Calculated properties

[r2SCAN on HSE06 geometries] m-ZrO2, C_O defect, charge +2, spin 1, on the O site with 3 Zr at a mean 2.09 Å, about C1 symmetry, nucleus: Zr with 6 O at 2.09 to 2.26 Å and 1 C at 2.37 Å, 2.37 Å from the atom with the most spin (remark: this charge is never the stable one; the ground state is unsure; the isotropic part is numerically unsure by about 3 MHz; the isotropic part lacks core polarization; in a test radical the isotropic part was over 25% off the all-electron value): isotropic hyperfine parameter a for zirconium-91 = -32.6 MHz